Simulation summary

Sr3Th3PuN8 (R-3m, no. 166) | r2SCAN | m<sub>h</sub>* (ab plane): 2.7 mₑ | hole effective mass along the c axis: 5.5 mₑ
Cs<sub>4</sub>PbMg<sub>3</sub>F<sub>12</sub> (R-3m, #166) | r2SCAN | m<sub>h</sub>* (ab plane): 3.8 mₑ
Ag<sub>4</sub>ZrS<sub>4</sub> (I-42m, #121) | r2SCAN | m<sub>h</sub>* (ab plane): 1.3 mₑ | hole effective mass along the c axis: 50 mₑ
C<sub>13</sub>H<sub>12</sub>Cl<sub>2</sub>N<sub>4</sub>OS (P-1, #2) | r2SCAN+rVV10 | effective mass of holes at 26° to the ac-plane normal: 8.2 mₑ | hole effective mass m<sub>h</sub>* at 21° from [100]: 20 mₑ | hole mass along an axis tilted 20° from [01−1]: 25 mₑ
C<sub>18</sub>H<sub>16</sub>Br<sub>2</sub>N<sub>4</sub> (P2<sub>1</sub>/c, #14) | r2SCAN+rVV10 | hole effective mass m<sub>h</sub>* at 34° from [100]: 2.0 mₑ | m<sub>h</sub>* along b: 5.4 mₑ | hole mass along an axis tilted 31° from [101]: 16 mₑ
TlSr<sub>2</sub>IO<sub>6</sub> (R3, #146) | r2SCAN | m<sub>h</sub>* (ab plane): 8.0 mₑ | hole effective mass along the c axis: 3.4 mₑ
LiCmTe2 (R-3m) | r2SCAN+rVV10 | m<sub>h</sub>* (ab plane): 1.5 mₑ | hole effective mass along the c axis: 0.34 mₑ
Rb<sub>2</sub>U<sub>2</sub>PuTe<sub>6</sub> (C2/m, #12) | r2SCAN+rVV10 | m<sub>h</sub>* along b: 2.0 mₑ | hole effective mass along [100]: 3.5 mₑ
Cu<sub>2</sub>Mg<sub>3</sub>Si<sub>4</sub>O<sub>14</sub> (C2/c, #15) | r2SCAN | hole effective mass along the c axis: 3.2 mₑ | m<sub>h</sub>* along b: 47 mₑ
LaScGeO<sub>5</sub> (C2/c, #15) | r2SCAN | hole effective mass at 4° from the c axis: 0.80 mₑ | m<sub>h</sub>* along b: 5.3 mₑ | hole effective mass at 4° from the a* axis: 8.6 mₑ
V<sub>2</sub>O<sub>3</sub>F<sub>3</sub> (P1, #1) | r2SCAN+U | m<sub>h</sub>* along b: 34 mₑ
AcSb<sub>5</sub>O<sub>12</sub> (R-3m, #166) | r2SCAN | m<sub>h</sub>* (ab plane): 1.8 mₑ | hole effective mass along the c axis: 13 mₑ
MnFe<sub>3</sub>Sb<sub>2</sub>(PO<sub>4</sub>)<sub>6</sub> (P1, #1) | r2SCAN+U | hole mass along an axis tilted 6° from [011]: 3.3 mₑ | hole mass along an axis tilted 9° from [01−1]: 17 mₑ
CsMgAsCl<sub>6</sub> (P312, #149) | r2SCAN+rVV10 | m<sub>h</sub>* (ab plane): 18 mₑ | hole effective mass along the c axis: 22 mₑ
LaY(PO<sub>4</sub>)<sub>2</sub> (P-3m1, #164) | r2SCAN | m<sub>h</sub>* (ab plane): 1.9 mₑ | hole effective mass along the c axis: 22 mₑ
AgNiF<sub>3</sub> (R-3c, #167) | r2SCAN+U | m<sub>h</sub>* (ab plane): 6.9 mₑ | hole effective mass along the c axis: 31 mₑ
AgPtPS2 (Cmc21) | r2SCAN | hole effective mass along [100]: 0.29 mₑ | m<sub>h</sub>* along b: 0.75 mₑ | hole effective mass along the c axis: 1.3 mₑ
BaWS<sub>4</sub> (P2<sub>1</sub>/c, #14) | r2SCAN+rVV10 | hole effective mass at 8° from the a* axis: 0.86 mₑ | m<sub>h</sub>* along b: 2.5 mₑ | hole effective mass at 8° from the c axis: 5.1 mₑ
Tl<sub>2</sub>VBr<sub>4</sub>Cl<sub>2</sub> (C2/m, #12) | r2SCAN+U+rVV10 | hole effective mass at 4° from the a* axis: 1.4 mₑ | m<sub>h</sub>* along b: 3.6 mₑ | hole effective mass at 4° from the c axis: 4.1 mₑ
scheelite CsRuO4 | r2SCAN | m<sub>h</sub>* (ab plane): 30 mₑ
Al<sub>2</sub>SnO(BO<sub>3</sub>)<sub>2</sub> (R32, #155) | r2SCAN | m<sub>h</sub>* (ab plane): 8.4 mₑ | hole effective mass along the c axis: 5.0 mₑ
In<sub>2</sub>SnTe<sub>4</sub> (I-4, #82) | r2SCAN+rVV10 | m<sub>h</sub>* (ab plane): 0.32 mₑ | hole effective mass along the c axis: 4.3 mₑ
YbTaO4 (C2/c) | r2SCAN | hole effective mass at 5° from the a* axis: 2.2 mₑ | hole effective mass at 5° from the c axis: 5.7 mₑ | m<sub>h</sub>* along b: 10 mₑ
CaAg<sub>2</sub>MgCl<sub>6</sub> (R3, #146) | r2SCAN | m<sub>h</sub>* (ab plane): 5.2 mₑ | hole effective mass along the c axis: 3.6 mₑ
RbKNaH<sub>3</sub> (P2<sub>1</sub>/m, #11) | r2SCAN | [101] hole mass: 2.4 mₑ | hole mass along an axis tilted 22° from [10−1]: 5.6 mₑ | m<sub>h</sub>* along b: 6.8 mₑ
YIn<sub>3</sub>S<sub>6</sub> (P2<sub>1</sub>/m, #11) | r2SCAN | m<sub>h</sub>* along b: 0.98 mₑ | hole effective mass at 9° from the c axis: 1.1 mₑ | hole effective mass at 9° from the a* axis: 6.8 mₑ
C16H12FNO5S (P-1) | r2SCAN+rVV10 | hole mass along an axis tilted 17° from [1−11]: 18 mₑ | hole mass along an axis tilted 24° from [11−1]: 43 mₑ
Li<sub>3</sub>Tl<sub>3</sub>ZnBr<sub>8</sub> (R-3m, #166) | r2SCAN+rVV10 | m<sub>h</sub>* (ab plane): 2.1 mₑ | hole effective mass along the c axis: 0.29 mₑ
Mg<sub>7</sub>NiSi<sub>4</sub>O<sub>16</sub> (P-1, #2) | r2SCAN+U | hole mass along an axis tilted 4° from [110]: 2.4 mₑ | hole mass along an axis tilted 19° from [1−10]: 26 mₑ
TiCl<sub>3</sub> (C2/c, #15) | r2SCAN+U+rVV10 | hole mass along an axis tilted 18° from [10−1]: 7.7 mₑ | m<sub>h</sub>* along b: 9.3 mₑ | hole mass along an axis tilted 16° from [101]: 31 mₑ
ZnInCrS4 (Imma) | r2SCAN | m<sub>h</sub>* along b: 0.47 mₑ | hole effective mass along the c axis: 3.8 mₑ | hole effective mass along [100]: 8.1 mₑ
Sr6ZnTc2O12 (C2/m, no. 12) | r2SCAN | hole effective mass m<sub>h</sub>* at 12° from [100]: 6.9 mₑ | m<sub>h</sub>* along b: 6.9 mₑ | effective hole mass along a direction tilted 12° from the normal to the a–b plane: 7.2 mₑ